Q: What does r2SCAN+rVV10 give for C9H7FO2S (P-1, #2)?
A: The electrons per atom (filled shells, S 3p) is 1.7, the band centre from the valence band top (filled shells, S 3p) is -6.46 eV, the electrons per atom (filled shells, F 2p) is 5.3 and the band centre from the valence band top (filled shells, F 2p) is -5.40 eV.

Q: What does r2SCAN+rVV10 give for C6H10EuN3O11P2 (C2/c, #15)?
A: The electrons per atom (filled shells, H 1s) is 0.6 and the band centre from the valence band top (filled shells, H 1s) is -5.23 eV.

Task: estimate the r2SCAN+U result for Rb4CuCo2O7 (P-1).
Answer: electrons per atom (filled shells, Rb 4p) 6.0, band centre from the valence band top (filled shells, Rb 4p) -9.75 eV, electrons per atom (filled shells, Cu 3d) 9.3, band centre from the valence band top (filled shells, Cu 3d) -3.34 eV, electrons per atom (filled shells, Co 3d) 6.7 and band centre from the valence band top (filled shells, Co 3d) -5.02 eV

Task: estimate the r2SCAN+rVV10 result for LaPtSb (P63/mmc).
Answer: electrons per atom (filled shells, Sb 5s) 1.5, band centre from the Fermi level (filled shells, Sb 5s) -10.26 eV, electrons per atom (filled shells, Sb 5p) 3.6 and band centre from the Fermi level (filled shells, Sb 5p) -3.41 eV

Q: What does r2SCAN give for Pd12Pt3Ag (P4/mmm, #123)?
A: The electrons per atom (filled shells, Pd 4d) is 9.3, the band centre from the Fermi level (filled shells, Pd 4d) is -2.59 eV, the electrons per atom (filled shells, Pt 5d) is 8.9, the band centre from the Fermi level (filled shells, Pt 5d) is -2.98 eV, the electrons per atom (filled shells, Ag 4d) is 9.8 and the band centre from the Fermi level (filled shells, Ag 4d) is -4.22 eV.

Q: What does r2SCAN give for Ca5Ir19Si12 (P-62m, #189)?
A: The electrons per atom (filled shells, Ir 5d) is 8.2, the band centre from the Fermi level (filled shells, Ir 5d) is -3.24 eV, the electrons per atom (filled shells, Si 3p) is 2.9 and the band centre from the Fermi level (filled shells, Si 3p) is -4.55 eV.

Q: What does r2SCAN give for RbCuMnS2 (I-4m2, #119)?
A: The electrons per atom (filled shells, Rb 4p) is 6.0, the band centre from the valence band top (filled shells, Rb 4p) is -11.43 eV, the electrons per atom (filled shells, Cu 3d) is 9.8, the band centre from the valence band top (filled shells, Cu 3d) is -1.83 eV, the electrons per atom (filled shells, Mn 3d) is 5.5 and the band centre from the valence band top (filled shells, Mn 3d) is -2.51 eV.

Q: What does r2SCAN give for La3Rh8Sn (R3m, #160)?
A: The electrons per atom (filled shells, Sn 5s) is 1.5, the band centre from the Fermi level (filled shells, Sn 5s) is -7.26 eV, the electrons per atom (filled shells, Sn 5p) is 2.3 and the band centre from the Fermi level (filled shells, Sn 5p) is -3.52 eV.

Task: estimate the r2SCAN result for SrLa2Ir9 (R-3m, #166).
Answer: electrons per atom (filled shells, La 5d) 2.3, band centre from the Fermi level (filled shells, La 5d) -2.80 eV, electrons per atom (filled shells, La 4f) 0.2, band centre from the Fermi level (filled shells, La 4f) -1.79 eV, electrons per atom (filled shells, Ir 5d) 7.9 and band centre from the Fermi level (filled shells, Ir 5d) -2.91 eV

Task: estimate the r2SCAN+U result for Y2NpO6 (P4_2/mnm, #136).
Answer: electrons per atom (filled shells, Y 4d) 1.1, band centre from the valence band top (filled shells, Y 4d) -2.37 eV, electrons per atom (filled shells, Np 6d) 1.6, band centre from the valence band top (filled shells, Np 6d) -3.03 eV, electrons per atom (filled shells, Np 5f) 3.5 and band centre from the valence band top (filled shells, Np 5f) -1.30 eV

Q: What does r2SCAN give for Ni6IrZn3 (P2_1/m, #11)?
A: The electrons per atom (filled shells, Ni 3d) is 8.9, the band centre from the Fermi level (filled shells, Ni 3d) is -1.90 eV, the electrons per atom (filled shells, Ir 5d) is 8.0, the band centre from the Fermi level (filled shells, Ir 5d) is -3.85 eV, the electrons per atom (filled shells, Zn 3d) is 10 and the band centre from the Fermi level (filled shells, Zn 3d) is -7.49 eV.

Task: estimate the r2SCAN result for Sr2GaTcO6 (Fm-3m, #225).
Answer: electrons per atom (filled shells, O 2p) 5.1 and band centre from the Fermi level (filled shells, O 2p) -3.74 eV

Q: What does r2SCAN give for NbCoRhPt (Pmmm, #47)?
A: The electrons per atom (filled shells, Nb 4d) is 4.1, the band centre from the Fermi level (filled shells, Nb 4d) is -3.53 eV, the electrons per atom (filled shells, Co 3d) is 7.7, the band centre from the Fermi level (filled shells, Co 3d) is -2.32 eV, the electrons per atom (filled shells, Rh 4d) is 8.3 and the band centre from the Fermi level (filled shells, Rh 4d) is -3.27 eV.

Task: estimate the r2SCAN+U result for CaMn2HfO6 (R3, #146).
Answer: electrons per atom (filled shells, Mn 3d) 5.0, band centre from the valence band top (filled shells, Mn 3d) -3.93 eV, electrons per atom (filled shells, Hf 5d) 1.7, band centre from the valence band top (filled shells, Hf 5d) -4.67 eV, electrons per atom (filled shells, O 2p) 5.1 and band centre from the valence band top (filled shells, O 2p) -3.75 eV

Task: estimate the r2SCAN result for Ca2Ni2Ga (Immm, #71).
Answer: electrons per atom (filled shells, Ni 3d) 9.0, band centre from the Fermi level (filled shells, Ni 3d) -1.59 eV, electrons per atom (filled shells, Ga 4s) 1.5, band centre from the Fermi level (filled shells, Ga 4s) -6.60 eV, electrons per atom (filled shells, Ga 4p) 3.0 and band centre from the Fermi level (filled shells, Ga 4p) -2.55 eV

Task: estimate the r2SCAN result for Mg3Rh2Si3 (Pnma, #62).
Answer: electrons per atom (filled shells, Rh 4d) 8.6, band centre from the Fermi level (filled shells, Rh 4d) -3.69 eV, electrons per atom (filled shells, Si 3p) 3.2 and band centre from the Fermi level (filled shells, Si 3p) -3.75 eV